DFT-r2SCAN predicts that the (11-20) face of CaCuP (P6_3/mmc) (6.0 Å film) has an E_surf of 1.27 J/m2. DFT-PBE gives the (1 0 0) face of TiW (Cmmm) (7.8 Å film) an electronic DOS in a window of about ±0.2 eV centered on the Fermi energy of 1.226 states/eV per atom.